formula, symmetry, functional, ratio of the intersite electron-transfer energy cost to the hopping-induced orbital broadening, frontier d-band interaction-to-bandwidth ratio U/W (cRPA), Hubbard parameter U of the frontier d bands in the constrained random-phase approximation [eV]
V₄S₉Br₄, P4/nmm, constrained RPA (on r2SCAN's bands without spin), 2.38, 2.98, 1.8
CuCl2·2H2O, Pmna, constrained RPA (on PBEsol's bands without spin), 8.35, 8.17, 2.7